According to evGW0@r2SCAN, MgZn2In2Se6 (space group P1) has a calculated VBM–CBM gap of 2.26 eV. At the r2SCAN+rVV10 level, hexagonal Ag₃LaPd₂ (space group P6/mmm, #191) shows a V/N of 19.5 A^3/atom. At the r2SCAN+D3(BJ) level, tetragonal BiSb₃Tl₄ (space group I4/mmm, #139) (remark: doubtful: it relaxed to a cell whose proportions differ from the given one's by over 8%) shows a V/N of 30.0 A^3/atom. According to PBEsol, rhombohedral BaCl₆MgTl₂ (space group R-3, #148) (remark: without LO-TO splitting) has an ω_max(Γ) of 260 cm^-1.